DFT results

PBE predicts that a neutral zinc monovacancy (site 1 of 3) in Zn5CdO6 (R3, rhombohedral) (24-atom cell, from the pure elements) (remark: doubtful: it includes the strain energy of another functional's geometry) has a defect formation enthalpy ΔHf of 5.26 eV.

PBE predicts that the (110) surface of TiVSi4 (F222) (6.1 Å film) has a surface energy γ of 2.32 J/m2.

In experiments on bulk AlN (zinc blende, F-43m), the band gap is 5.34 eV (indirect). HSE06@PBE predicts that a (110)-oriented surface of zinc-blende aluminum nitride (7.7 Å film) has a calculated bandgap of 3.61 eV.

PBE gives neutral lithium at an interstitial site in gallium antimonide-I (32-atom cell, Sb-rich) (remark: doubtful: it includes the strain energy of another functional's geometry) a defect formation enthalpy ΔHf of 0.12 eV.

r2SCAN gives a neutral oxygen monovacancy in strontium metasilicate (SrSiO3) (Pm-3m, cubic) (40-atom cell) an average nearest-neighbor outward relaxation at the defect site of 0.041 Å and a displacement d_max of the most displaced host atom of 0.041 Å.

PBE gives a neutral lithium monovacancy in LiC (Immm, orthorhombic) (32-atom cell) an average nearest-neighbor outward relaxation at the defect site of 0.066 Å and a displacement d_max of the most displaced host atom of 0.243 Å.

PBEsol predicts that Bi substituting for Ta in TaNbP2 (Pmm2) (1 in 8) has a unit-cell parameter a of 3.325 Å, a b lattice parameter of 3.342 Å, a unit cell dimension c of 5.746 Å, a ⟨dNN⟩ (dopant site, 6-fold coordination) of 2.707 Å and a volume change per atom of 2.815 %.

PBEsol predicts that a fluorine atom occupying an oxygen lattice site (site 1 of 3) in Te2GeO6 (P21/c, monoclinic) (8.33% F) has a total spin moment ms of the cell of 1 μ_B.

HSE06@PBE gives SnCdI4 (C2/m, monoclinic) a calculated bandgap of 2.24 eV.

In experiments on the (110) surface of GaP (F-43m), the surface energy is 1.9 J/m² (zinc-blende, (110) face). PBEsol gives a (110)-oriented surface of zinc-blende gallium phosphide (F-43m, cubic) (5.8 Å film) a surface energy γ of 0.94 J/m2.

MACE-MPA-0 (machine-learned potential) predicts that Ta2Nb4O15 (Cm) has a bulk modulus of 98 GPa.

PET-OMat-S (machine-learned potential) predicts that Ge2BiSbTe5 (Cm, monoclinic) has a V/N of 33.3 Å^3/atom.